Simulation summary

Mg<sub>6</sub>PtAu<sub>5</sub> (space group Immm, orthorhombic)
functional: DFT (r2SCAN)
width of hyperbolic range: 0.00 eV
mean interband ε2 from 800 to 2500 nm: 25

NaLi2AlF6 (space group R3)
functional: DFT (r2SCAN)
volume: 10.2 Å³/atom

Dion–Jacobson RbPrNb<sub>2</sub>O<sub>7</sub> (space group Imma, orthorhombic)
functional: DFT (r2SCAN)
nearest neighbours (Nb–O): 1.77 Å
nearest neighbours (Pr–O): 2.35 Å
nearest neighbours (Rb–O): 2.89 Å

Rb<sub>2</sub>NbSe<sub>3</sub> (space group P-1, triclinic)
functional: hybrid DFT (HSE06)
calculated band gap: 1.90 eV

SrCaCuSi<sub>3</sub> (space group Fmmm, orthorhombic)
functional: DFT (r2SCAN)
reflectance (450 nm): 44 %
reflectance (550 nm): 39 %
reflectance (633 nm): 38 %
reflectance (650 nm): 38 %

TlRuH<sub>2</sub>F<sub>8</sub> (space group C2/m, monoclinic)
functional: r2SCAN+rVV10
hole mass (along c): 0.91 m_e
hole mass (normal to the bc plane): 25 m_e
hole mass (along b): 40 m_e

Li3Mg2PuO6 (space group C2/m)
functional: hybrid DFT (HSE06)
calculated band gap: 3.15 eV

ZnFeO(AsO<sub>4</sub>) (space group P2<sub>1</sub>2<sub>1</sub>2<sub>1</sub>, orthorhombic)
functional: r2SCAN+U
calculated least direct gap slope with log volume: 0.19 eV
log moment slope with log volume: 0.04
hydrostatic bulk modulus: 64.4 GPa

VRh<sub>2</sub>Pt (space group Ama2, orthorhombic)
functional: DFT (r2SCAN)
mean Bader charge (V): 1.34 e
mean Bader charge (Rh): -0.33 e
mean Bader charge (Pt): -0.69 e

BaRhBiSb (space group Cmcm)
functional: r2SCAN+rVV10
width of hyperbolic range: 0.00 eV
mean interband ε2 from 800 to 2500 nm: 28

Y<sub>8</sub>Si<sub>3</sub>PTe<sub>3</sub> (space group R-3m, rhombohedral)
functional: r2SCAN+rVV10
unscreened plasma energy of free electrons: 2.18 eV
least unscreened plasma energy over polarisations: 1.84 eV
lowest plasmon: 15.01 eV
sunlight absorbed by an opaque piece: 62 %
daylight through a 10 nm film: 44 %
width of hyperbolic range: 0.00 eV

Ca3Ru4Ga4 (space group I-43m)
functional: DFT (r2SCAN)
interband ε2 (3 eV): 10
interband ε2 (5 eV): 7.6